First-principles data

With DFT (PBEsol), we obtain for Ca₂LaTaO₆ in P2₁/c a transverse speed of sound in a polycrystal of 3.220 km/s and an elastic Debye temperature of 446.9 K.